DFT results

Calculations on MgMn2C [P63/mmc] with DFT-r2SCAN yield a Vzz at the Mg nucleus of -1.28 ×10²¹ V/m², a η of the EFG at Mg of 0.00, an absolute value of eQV_zz/h at the magnesium nucleus of 6.15 MHz, a frequency of the uppermost Mg NQR line of 1.85 MHz, a Vzz at the Mn nucleus of 0.76 ×10²¹ V/m² and a η of the EFG at Mn of 0.00.
Calculations on K2BaPu2O7 [I4/mmm, #139] with r²SCAN+U yield a Vzz at the K nucleus of -1.24 ×10²¹ V/m², a η of the EFG at K of 0.05, an absolute value of eQV_zz/h at the potassium nucleus of 1.81 MHz, a frequency of the uppermost K NQR line of 0.907 MHz, a Vzz at the Ba nucleus of -1.46 ×10²¹ V/m² and a η of the EFG at Ba of 0.13.
Calculations on AmIrIn [P-62m] with DFT-r2SCAN yield a Vzz at the In nucleus of 3.30 ×10²¹ V/m², a η of the EFG at In of 0.39, an absolute value of eQV_zz/h at the indium nucleus of 61.5 MHz and a frequency of the uppermost In NQR line of 10.1 MHz.
Calculations on Mn2Cu3Sb4 [P63/mmc, #194] with DFT-r2SCAN yield a Vzz at the Cu nucleus of 1.70 ×10²¹ V/m², a η of the EFG at Cu of 0.38, an absolute value of eQV_zz/h at the copper nucleus of 9.05 MHz and a frequency of the uppermost Cu NQR line of 4.63 MHz.
With DFT-r2SCAN, we obtain for NbNi4Al5 [P4/mmm, #123] a Vzz at the Nb nucleus of 5.85 ×10²¹ V/m², a η of the EFG at Nb of 0.00, an absolute value of eQV_zz/h at the niobium nucleus of 45.3 MHz and a frequency of the uppermost Nb NQR line of 7.54 MHz.
Calculations on C11H14BrNO3 [P21, #4] with r²SCAN+rVV10 yield a Vzz at the N nucleus of -7.91 ×10²¹ V/m², a η of the EFG at N of 0.06, an absolute value of eQV_zz/h at the nitrogen nucleus of 3.91 MHz, a frequency of the uppermost N NQR line of 2.99 MHz, a Vzz at the Br nucleus of 72.7 ×10²¹ V/m² and a η of the EFG at Br of 0.11.
Calculations on AgGa3Al2 [C2/m, #12] with DFT-r2SCAN yield a Vzz at the Ag nucleus of -2.10 ×10²¹ V/m² and a η of the EFG at Ag of 0.46.
Calculations on Y4Rh2In5 [P2/m, #10] with DFT-r2SCAN yield a Vzz at the Rh nucleus of 12.4 ×10²¹ V/m² and a η of the EFG at Rh of 0.54.
With DFT-r2SCAN, we obtain for NiBi [Cmcm] a Vzz at the Ni nucleus of -1.87 ×10²¹ V/m², a η of the EFG at Ni of 0.47, an absolute value of eQV_zz/h at the nickel nucleus of 7.32 MHz, a frequency of the uppermost Ni NQR line of 3.79 MHz, a Vzz at the Bi nucleus of 12.2 ×10²¹ V/m² and a η of the EFG at Bi of 0.23.
With DFT-r2SCAN, we obtain for YScPdCu [Amm2, #38] a Vzz at the Y nucleus of 1.43 ×10²¹ V/m², a η of the EFG at Y of 0.06, a Vzz at the Sc nucleus of 1.27 ×10²¹ V/m², a η of the EFG at Sc of 0.58, an absolute value of eQV_zz/h at the scandium nucleus of 6.73 MHz and a frequency of the uppermost Sc NQR line of 1.39 MHz.
Calculations on Ba2MgZn3Sn4 [P-4m2] with DFT-r2SCAN yield a Vzz at the Ba nucleus of 4.16 ×10²¹ V/m², a η of the EFG at Ba of 0.28, an absolute value of eQV_zz/h at the barium nucleus of 23.7 MHz, a frequency of the uppermost Ba NQR line of 12.0 MHz, a Vzz at the Mg nucleus of -0.86 ×10²¹ V/m² and a η of the EFG at Mg of 0.00.
Calculations on TaMo3B2C2 [Amm2, #38] with DFT-r2SCAN yield a Vzz at the Ta nucleus of 22.6 ×10²¹ V/m², a η of the EFG at Ta of 0.01, an absolute value of eQV_zz/h at the tantalum nucleus of 1730 MHz and a frequency of the uppermost Ta NQR line of 371 MHz.
Calculations on Ca3Pd2Au2Ge4 [Immm, #71] with DFT-r2SCAN yield a Vzz at the Pd nucleus of 4.15 ×10²¹ V/m², a η of the EFG at Pd of 0.01, an absolute value of eQV_zz/h at the palladium nucleus of 66.2 MHz and a frequency of the uppermost Pd NQR line of 19.9 MHz.
Calculations on Cs2LiCuCl6 [I4/mmm, #139] with r²SCAN+rVV10 yield a Vzz at the Cs nucleus of 2.30 ×10²¹ V/m², a η of the EFG at Cs of 0.00, an absolute value of eQV_zz/h at the cesium nucleus of 0.190 MHz, a frequency of the uppermost Cs NQR line of 0.041 MHz, a Vzz at the Li nucleus of -0.33 ×10²¹ V/m² and a η of the EFG at Li of 0.00.
With DFT-r2SCAN, we obtain for Ca2RhGa7 [P-4m2] a Vzz at the Ca nucleus of -0.93 ×10²¹ V/m², a η of the EFG at Ca of 0.28, an absolute value of eQV_zz/h at the calcium nucleus of 0.918 MHz, a frequency of the uppermost Ca NQR line of 0.195 MHz, a Vzz at the Rh nucleus of -5.05 ×10²¹ V/m² and a η of the EFG at Rh of 0.00.
Calculations on Rh2PdSi [P4/mmm, #123] with DFT-r2SCAN yield a Vzz at the Rh nucleus of 0.59 ×10²¹ V/m², a η of the EFG at Rh of 0.00, a Vzz at the Pd nucleus of 1.62 ×10²¹ V/m², a η of the EFG at Pd of 0.00, an absolute value of eQV_zz/h at the palladium nucleus of 25.8 MHz and a frequency of the uppermost Pd NQR line of 7.74 MHz.